(010) zinc molybdate surface (P2/c, #13) | DFT-r2SCAN | surface formation energy: 0.40 J/m²
(101̄) Sc₆C₄O surface (C2/m, #12) | DFT-r2SCAN | surface formation energy: 1.38 J/m²
(112̄1) Zn₃La₃Ge₂SbO₁₄ surface (P321, #150) | DFT-r2SCAN | surface formation energy: 1.03 J/m²
(101̄) bismuth niobate surface (P1̄, #2) | DFT-r2SCAN | surface formation energy: 0.68 J/m²
(101̄1) Nb₄SrNa₃O₁₂ surface (R3̄c, #167) | DFT-r2SCAN | surface formation energy: 1.07 J/m²
BaSn2Bi (R-3m), (01-12) surface | r2SCAN+rVV10 | surface formation energy: 0.57 J/m²
(211) ordered Ba₀.₅Sr₀.₅TiO₃ surface (Fm3̄m, #225) | DFT-r2SCAN | surface formation energy: 1.08 J/m²
(100) Pt₅Si₃ surface (Pbam, #55) | DFT-r2SCAN | surface formation energy: 1.27 J/m²
(010) SnAg₂Te₂Se surface (Cmc2₁, #36) | r2SCAN+rVV10 (remark: perhaps lowered by a distortion) | surface formation energy: 0.31 J/m²
CsAc3Sb2Te2 (R-3m), (01-18) surface | r2SCAN+rVV10 | surface formation energy: 0.49 J/m²
(110) barium hexathiohypodiphosphate surface (P2₁/c, #14) | r2SCAN+rVV10 | surface formation energy: 0.33 J/m²
(101̄) ThCu₂Sr₂S₅ surface (C2/m, #12) | DFT-r2SCAN | surface formation energy: 0.38 J/m²
(110) ordered Cd₀.₅Zn₀.₅P₂ surface (P4₁, #76) | DFT-r2SCAN | surface formation energy: 0.75 J/m²
(010) Ni₃Tm₂Si₅ surface (Ibam, #72), non-spin-polarized | DFT-r2SCAN | surface formation energy: 1.61 J/m²
(101) InHg₂LiS₄ surface (I4̄, #82) | DFT-r2SCAN (remark: may be polar) | surface formation energy: 0.45 J/m²
Zn2Sn3Ta2O13 (P-1), (103) surface | DFT-r2SCAN | surface formation energy: 1.23 J/m²